Q: What does rigid-ion Morse (force field) give for BaCaTi2O6 (P4mm) (remark: doubtful)?
A: The lowest q = 0 optical phonon frequency ν_opt (minus sign if imaginary) is 101.5 cm-1.

Q: What does PET-MAD-S 1.6 (machine-learned potential) give for AgAu3Se2 (R-3m)?
A: The lowest q = 0 optical phonon frequency ν_opt (minus sign if imaginary) is 20.86 cm-1.

Q: What does PBEsol give for MgPbS₂ (Pmmn) (+2% strain applied along the [100] axis)?
A: The lowest q = 0 optical phonon frequency ν_opt (minus sign if imaginary) is -67.28 cm-1, the ⟨ε∞⟩ is 9.611 and the orientationally averaged refractive index in the long-wavelength limit is 3.100.

Q: What does PBEsol give for HfZrO₄ (HZO) (I4̄m2) (cell parameters taken from HfTiO₄)?
A: The lowest q = 0 optical phonon frequency ν_opt (minus sign if imaginary) is -67.84 cm-1, the ⟨ε∞⟩ is 4.347, the orientationally averaged refractive index in the long-wavelength limit is 2.085 and the ne − no is -0.060.

Task: estimate the MACE-MPA-0 (machine-learned potential) result for Ta₂Te₅ (I4/mmm).
Answer: lowest q = 0 optical phonon frequency ν_opt (minus sign if imaginary) -48.41 cm-1

Q: What does PET-OMat-S (machine-learned potential) give for rock-salt SiC (Fm-3m) (+1.2% uniaxial strain along [111])?
A: The lowest q = 0 optical phonon frequency ν_opt (minus sign if imaginary) is 399.6 cm-1.

Task: estimate the PET-OMat-S+D3(BJ) (machine-learned potential) result for HgS₃SeZn₃ (P3m1).
Answer: lowest q = 0 optical phonon frequency ν_opt (minus sign if imaginary) 32.05 cm-1

Q: What does PET-OMAD-S (machine-learned potential) give for LiMoSe₂ (R3̄m)?
A: The lowest q = 0 optical phonon frequency ν_opt (minus sign if imaginary) is 157.1 cm-1.

Q: What does PBEsol give for Hg₂Te₃Zn (C2) (-2% equibiaxial strain in (100))?
A: The lowest q = 0 optical phonon frequency ν_opt (minus sign if imaginary) is 29.47 cm-1.

Q: What does SevenNet-0 (machine-learned potential) give for GeMg₄O₈Sn (P3m1)?
A: The lowest q = 0 optical phonon frequency ν_opt (minus sign if imaginary) is 72.75 cm-1.

Task: estimate the PBE result for GeSi4C5 (I-4m2) (on the lattice of SnSi4C5).
Answer: lowest q = 0 optical phonon frequency ν_opt (minus sign if imaginary) 177.8 cm-1, ⟨ε∞⟩ 7.463 and orientationally averaged refractive index in the long-wavelength limit 2.732

Q: What does GFN1-xTB (tight binding) give for GeN₈Si₄Sn (R3m)?
A: The lowest q = 0 optical phonon frequency ν_opt (minus sign if imaginary) is 176.6 cm-1.

Q: What does SevenNet-0 (machine-learned potential) give for CoFe₂Pt (Pmmm)?
A: The lowest q = 0 optical phonon frequency ν_opt (minus sign if imaginary) is 98.02 cm-1.

Task: estimate the LDA result for GeSi₃ (Pmc2₁).
Answer: lowest q = 0 optical phonon frequency ν_opt (minus sign if imaginary) 74.01 cm-1

Q: What does PET-OMat-S+D3(BJ) (machine-learned potential) give for wurtzite indium nitride?
A: The lowest q = 0 optical phonon frequency ν_opt (minus sign if imaginary) is 88.81 cm-1.

Task: estimate the GFN1-xTB (tight binding) result for Ge₃Si (P3̄m1) (-0.8% strain applied along the [0001] axis).
Answer: lowest q = 0 optical phonon frequency ν_opt (minus sign if imaginary) 47.07 cm-1

Q: What does PET-MAD-S 1.6 (machine-learned potential) give for In2AlN2As (P3m1)?
A: The lowest q = 0 optical phonon frequency ν_opt (minus sign if imaginary) is 25.61 cm-1.

Task: estimate the MACE-MPA-0 (machine-learned potential) result for C₂SnTa (P4̄m2).
Answer: lowest q = 0 optical phonon frequency ν_opt (minus sign if imaginary) 88.28 cm-1

Q: What does PET-OMat-S (machine-learned potential) give for Ca₂HgI₂MgN₂ (Cmm2)?
A: The lowest q = 0 optical phonon frequency ν_opt (minus sign if imaginary) is 47.56 cm-1.

Q: What does PET-OMAD-S (machine-learned potential) give for AlAsGa₂N₄ (P4̄m2)?
A: The lowest q = 0 optical phonon frequency ν_opt (minus sign if imaginary) is -170.3 cm-1.

Task: estimate the r2SCAN result for TaNbO5 (Pm) (+2.4% biaxial strain in the (001) plane).
Answer: lowest q = 0 optical phonon frequency ν_opt (minus sign if imaginary) -350.1 cm-1

Q: What does LDA give for CdO₂Zn (P3m1) (cell parameters taken from MgZnO₂)?
A: The lowest q = 0 optical phonon frequency ν_opt (minus sign if imaginary) is -29.10 cm-1.

Q: What does PBEsol give for CaInP₂Rb (P4̄m2)?
A: The lowest q = 0 optical phonon frequency ν_opt (minus sign if imaginary) is 47.24 cm-1.

Q: What does MACE-MPA-0 (machine-learned potential) give for In3GaAs4 (R3m) (+1.6% biaxial strain in the (0001) plane, other dimensions held)?
A: The lowest q = 0 optical phonon frequency ν_opt (minus sign if imaginary) is 37.14 cm-1.

Task: estimate the PBE+D3(BJ) result for H₂LiN (Pccn).
Answer: lowest q = 0 optical phonon frequency ν_opt (minus sign if imaginary) 105.5 cm-1, ⟨ε∞⟩ 2.978 and orientationally averaged refractive index in the long-wavelength limit 1.726

Q: What does r²SCAN+D3(BJ) give for AlGa₄InP₆ (R3)?
A: The lowest q = 0 optical phonon frequency ν_opt (minus sign if imaginary) is 74.17 cm-1, the ⟨ε∞⟩ is 8.929 and the orientationally averaged refractive index in the long-wavelength limit is 2.988.

Q: What does PBEsol give for rock-salt tin monosulfide (Fm3̄m) (-1% equibiaxial strain in (001))?
A: The lowest q = 0 optical phonon frequency ν_opt (minus sign if imaginary) is 42.71 cm-1.

Q: What does SevenNet-0+D3(BJ) (machine-learned potential) give for MgNb2O6 (P2/c)?
A: The lowest q = 0 optical phonon frequency ν_opt (minus sign if imaginary) is 60.66 cm-1.

Task: estimate the PBEsol result for KO₂Sc (R3̄m) (-1.5% strain applied along the [11̄00] axis).
Answer: lowest q = 0 optical phonon frequency ν_opt (minus sign if imaginary) 127.1 cm-1

Q: What does PET-MAD-S 1.6 (machine-learned potential) give for D022-Ga₃Ti?
A: The lowest q = 0 optical phonon frequency ν_opt (minus sign if imaginary) is 87.91 cm-1.

Q: What does PET-OMat-S (machine-learned potential) give for AgScSe2 (P4/mmm)?
A: The lowest q = 0 optical phonon frequency ν_opt (minus sign if imaginary) is -68.89 cm-1.

Q: What does PBEsol give for CdS₃SeZn₃ (P3m1) (+1.5% equibiaxial strain in (0001))?
A: The lowest q = 0 optical phonon frequency ν_opt (minus sign if imaginary) is 41.27 cm-1.